Computed values

[r²SCAN] ScAlIn₂O₆ (R3) (remark: doubtful: it includes the strain energy of another functional's geometry): formation energy referenced to the R3 phases of ScIn₃O₆ and ScAl₃O₆ = 33.91 meV/atom